| formula | symmetry | case | functional | result |
|---|---|---|---|---|
| Cu2Nb3O10 | P21/c | - | r2SCAN | calculated Eg 0.00 eV |
| cubic Sc3As5O12 | I-43m | - | r2SCAN | cell volume per atom 13.0 Å³/atom |
| ScVO4 | C2/c | (010) surface | HSE06, as a correction to r²SCAN+rVV10 | HSE06 depth of the valence band maximum below the vacuum level 8.49 eV; EA (HSE06, most stable surface) 5.00 eV |
| tetragonal Ba3Ti2O7 | I4/mmm | - | r²SCAN+U | net spin moment 0.00 μ_B/atom |
| tetragonal Sc3V7C8 | I4/m | - | r2SCAN | E_form -0.65 eV per atom |
| cubic AsS3 | P4132 | - | r²SCAN+rVV10 | shear modulus 1 GPa; tensile modulus 4 GPa |
| rhombohedral NaDyO2 | R-3m | - | r2SCAN | electron effective mass in the lightest direction 0.43 m0; electron effective mass in the heaviest direction 0.48 m0; interband spacing to the next-higher band at the electron band edge 2.09 eV; smallest splitting between the lowest and next conduction bands near the conduction band minimum 1.93 eV; energy separation between the CBM and the opposite-spin conduction band edge 0.00 eV; effective hole mass mh* along the direction of smallest mass 2.63 m0 |
| trigonal SrLaCuZnSi2(01-13) surface | P3m1 | - | r2SCAN | surface energy per unit area 1.05 J/m^2 |